Computed values

Q: What does PBEsol on HSE06 geometries give for Zn$_{Sn}$ in cassiterite (tin dioxide) (charge +1, spin 3/2, about Cs symmetry, nucleus: Sn with 6 O at 2.01 to 2.15 Å, 2.15 Å from the atom with the most spin, mean of 2 alike) (remark: a lower, rearranged state exists; not a gapped ground state in this method; the isotropic part lacks core polarization)?
A: The isotropic component of the tin-119 hyperfine tensor is 65.5 MHz and the anisotropic ¹¹⁹Sn hyperfine coupling constant b (A∥ = a + 2b) is 1.36 MHz.